DFT-LDA gives ReNi2 (Cmcm, orthorhombic) a mean atomic volume of 11.4 Å³ per atom. HSE06 hybrid DFT gives Sr2MnZnO2Se2 (Cm) a highest Γ-point phonon frequency of the simulation cell of 611.4 1/cm and a largest local magnetic moment (spin contribution) of 4.040 Bohr magnetons. DFT-LDA gives Li6NO5I (F-43m, cubic) a hole eff. mass (directional harmonic avg.) of 2.519 m0. BLYP predicts that Mo2RuNi (P4/mmm) has a D(E) averaged from about 0.2 eV below to about 0.2 eV above E_F of 0.713 states/eV per atom and an average electron speed at the Fermi level of 4.713 10⁵ m/s. r2SCAN+SOC gives RuPt3 (P4/mmm) a D(E) averaged from about 0.2 eV below to about 0.2 eV above E_F of 1.185 states/eV per atom and an average electron speed at the Fermi level of 3.546 10⁵ m/s. rVV10 gives TaPt2S3Se3 (P3m1) (-2.4% uniaxial strain along [1-100]) a mean atomic volume of 21.1 Å³ per atom. DFT (PBEsol) gives CoNiAl2 (P4/mmm, tetragonal) a heat of formation of -0.63 eV per atom. HSE06 hybrid DFT predicts that Hf2V2W3 (R-3m, rhombohedral) (lattice fixed to that of Ti2V2W3) has a D(E) averaged from about 0.2 eV below to about 0.2 eV above E_F of 0.716 states/eV per atom. DFT-LDA predicts that Pb2Ge2STe3 (R3m) (+1.2% biaxial strain in the (0001) plane) has a mean atomic volume of 27.5 Å³ per atom. DD-r2SCANH gives ordered Ga0.5Al0.5Se0.5S0.5 (P3m1, trigonal) (ε_biax = -3% in the (0001) plane, all other strains zero) a calculated band gap of 2.35 eV. HISS predicts that V2Fe (P-3m1, trigonal) (P = 5 GPa) has a lowest optical phonon frequency at Γ (imaginary shown as negative) of 279.5 1/cm. DFT (PBEsol) predicts that VCo3Al2 (P4/mmm, tetragonal) has a D(E) averaged from about 0.2 eV below to about 0.2 eV above E_F of 0.732 states/eV per atom, a spin polarization P close to the Fermi level of 65.53 %, a shear modulus (VRH average) of 90.13 GPa, an E_Hill of 234.7 GPa, an elastic stiffness constant C11 of 253.6 GPa and an elastic stiffness constant C12 of 159.5 GPa. DFT (PBEsol) predicts that ordered In0.5Al0.5P0.5As0.5 (P3m1, trigonal) (applied [1-100]–[0001] shear of +1.5%) (remark: doubtful) has a direction-averaged optical dielectric constant of 10.35 and a static refractive index n(0) averaged over directions of 3.217. MACE-MPA-0+D3(BJ) (machine-learned potential) predicts that MgHg2Zn3S6 (P3m1, trigonal) has a K_0 of 65 GPa. HSE06 hybrid DFT gives SrRhSn (P4/nmm, tetragonal) a heat of formation of -0.73 eV per atom. r2SCAN meta-GGA predicts that Ti3Ir2CoAl3 (P-62m, hexagonal) (remark: without LO-TO splitting) has a top zone-centre optical mode of 390 1/cm.